Computed values

## single Rh adatom on a pseudomorphic Rh overlayer one atomic layer thick on Cu(111)
PBEsol results
remark: the same calculation in r2SCAN+rVV10 missed its lab check on metal adatoms; the added element's arrangement is assumed
energy of adsorption from the free atom (negative for stable adsorption): -4.794 eV